Calculated properties

zirconium gallium antimonide Zr10Ga3Sb3 (P-62m), (10-12) slab / r2SCAN / E_surf 1.6 J/m^2
silver cadmium aluminum telluride AgCdAlTe3 (I-42d), (001) slab / r2SCAN / E_surf 0.3 J/m^2
Ba-Mg-Tl compound BaMg5Tl2 (Immm), (011) slab / r2SCAN / E_surf 0.7 J/m^2
yttrium iron silicide YFe4Si2 (Pnnm), (130) slab / r2SCAN / E_surf 1.9 J/m^2
CN3Y8 (R-3m), (01-15) slab / r2SCAN / E_surf 1.1 J/m^2
potassium calcium aluminum fluoride KCaAl2F9 (C2221), (010) slab / r2SCAN / E_surf 1.7 J/m^2
La3YO6 (R-3), (21-31) surface / r2SCAN / E_surf 1.0 J/m^2
Bi2Pt2O7 (Fd-3m), (110) surface / r2SCAN / E_surf 1.1 J/m^2
calcium copper germanide CaCu6Ge2 (Cmcm), (023) slab / r2SCAN / E_surf 1.1 J/m^2
BaAlGe (P-6m2), (10-12) surface / r2SCAN / E_surf 0.8 J/m^2
ZrCuSiAs (P4/nmm), (102) surface / r2SCAN / E_surf 1.4 J/m^2
O4SiZn2 (I-42d), (111) slab / r2SCAN / E_surf 1.4 J/m^2
Mg3SSe2 (Cc), (13-3) slab / r2SCAN / E_surf 0.6 J/m^2
Se7TeZn8 (P-4m2), (112) slab / r2SCAN / E_surf 0.7 J/m^2
lanthanum titanium germanide LaTiGe3 (P63/mmc), (10-12) slab / r2SCAN / E_surf 1.3 J/m^2
barium copper sulfide BaCu2S2 (I41/amd), (105) slab / r2SCAN / E_surf 0.4 J/m^2
Ti-W compound TiW4 (C2/m), (40-1) slab / r2SCAN / E_surf 3.2 J/m^2
D03 Fe3Ga (Fm-3m), (311) slab / r2SCAN / E_surf 1.9 J/m^2
GaNO2Zn2 (P63mc), (20-21) slab / r2SCAN+rVV10 (remark: may be polar) / E_surf 1.8 J/m^2
Sc3Hf5N8 (R-3m), (01-12) surface / r2SCAN / E_surf 1.6 J/m^2
Cu6InGe (Pmm2), (021) surface / r2SCAN+rVV10 / E_surf 1.3 J/m^2
LiCu3 (I4/mmm), (001) surface / r2SCAN / E_surf 1.4 J/m^2
As4Cd2GeSi (I-4), (102) slab / r2SCAN+rVV10 / E_surf 0.8 J/m^2
La3O12Sb5 (I-43m), (111) slab / r2SCAN / E_surf 0.8 J/m^2